formula	space group	method	max. polar LO freq. [cm⁻¹]
LuBi3O6	R-3	r2SCAN	621
brownmillerite Ca2FeGaO5	-	r2SCAN+U and HSE06	755
AgMg2GaS4	I-42m	r2SCAN	410
ZrP2Se6	R3	r2SCAN and r2SCAN+rVV10	498
Sr6Ni5O15	R32	r2SCAN+U and HSE06	697
La2GaAlO6	C2/m	r2SCAN	705
Cu6NbVSe8	P-42m	r2SCAN	353
PdP3O9	P-1	r2SCAN and HSE06	1283
SrAu2GeSe4	I222	r2SCAN and r2SCAN+rVV10	279
Ba5Bi2O2	P4/mmm	r2SCAN and r2SCAN+rVV10	302
C12H18BaN8O10	C2	r2SCAN and r2SCAN+rVV10	3498
NiMnF6	R-3	r2SCAN+U and HSE06	719
tetragonal ZrOS	P4/nmm	r2SCAN	642
PbZrO3	Pbam	r2SCAN	753
rhenium ditelluride	P-1	r2SCAN and r2SCAN+rVV10	251
CuZn2AlSe4	I-42m	r2SCAN	370
Ti2VO4	Fdd2	r2SCAN+U and HSE06	727
CrSO4·3H2O	Cc	r2SCAN+U and HSE06	3605
Ca5TeSe4	I4/m	r2SCAN and r2SCAN+rVV10	270
K4Re2OCl10	I4/mmm	r2SCAN+rVV10 and HSE06	874
gadolinium tungstate	Pbcn	r2SCAN and HSE06	1002
Cs2GeSe3	C2/m	r2SCAN and r2SCAN+rVV10	330
BiGaTe	Cm	r2SCAN and r2SCAN+rVV10	235
GdNbO4	I41/a	r2SCAN and HSE06	840